[HSEsol+SOC] AlCo₂Ge₂ in P3̄m1, -2% (0001) biaxial strain: atomic volume = 12 Å^3/atom
[PET-OMAD-S (machine-learned potential)] PbZnCu₂S₄ in I4̄: atomic volume = 20 Å^3/atom